First-principles data

When Ba2Mg2ScBi4 [C2/m] is calculated with GGA-PBEsol (remark: without LO-TO splitting), the highest zone-center phonon frequency is 250 cm⁻¹.
We ran r²SCAN on In2Sn7 [P-31m] (remark: without LO-TO splitting) and found that its highest zone-center phonon frequency is 92 cm⁻¹.
We ran SevenNet-l3i5 (machine-learned potential) on TiCoNi4Al4 [Cm] (remark: without LO-TO splitting) and found that its highest zone-center phonon frequency is 320 cm⁻¹.
When Ti6VRh5 [Cmmm] is calculated with MACE-MPA-0 (machine-learned potential) (remark: without LO-TO splitting), the highest zone-center phonon frequency is 291 cm⁻¹.
We ran GGA-PBEsol on MoRuGe [P-6m2] (remark: without LO-TO splitting) and found that its highest zone-center phonon frequency is 294 cm⁻¹.
When HfTeH2 [R3m] is calculated with GGA-PBEsol (remark: without LO-TO splitting), the highest zone-center phonon frequency is 1288 cm⁻¹.
When Zr4Co [Ibam] is calculated with GGA-PBEsol (remark: without LO-TO splitting), the highest zone-center phonon frequency is 204 cm⁻¹.
When Sc4Ru3Si [P4/mmm] is calculated with GGA-PBEsol (remark: without LO-TO splitting), the highest zone-center phonon frequency is 333 cm⁻¹.